{"compound": "uncovered (111) face of iridium", "system": "surface Ir atom (bonded to 9 Ir, and to C of the adsorbate; 0.1 Å above the adsorbate-free surface's top heavy atom) beside intact adsorbed RuCp2, surface concentration Γ = 0.98 nm⁻²", "method": "r²SCAN+rVV10", "remark": "partly dissociated, with a bond stretched by over 18%; at best metastable, as a reacted form is lower", "shortest Ir–Ir bond [angstrom]": 2.70, "largest bond length d(Ir–Ir) [angstrom]": 2.78, "r(Ir_surf–C_ads) [angstrom]": 2.10}